First-principles data

hexagonal HfZr3Nb2N6 (#187), neutral nitrogen vacancy defect (site 1 of 3), 48-atom cell, μi = μi(pure element) / DFT-r2SCAN / formation energy 3.6 eV